Simulation summary

compound, symmetry, case, functional, result
BaMgO2, Cmcm, Cr on Mg's site, r2SCAN with HSE06 band edges, transition level ε(4+/3+) measured from the VBM 0.22 eV
PdPtGa₂, #4, -, DFT-r2SCAN, EFG Vzz (Pt) 1.28 ×10²¹ V/m²; platinum electric field gradient (EFG) asymmetry parameter 0.63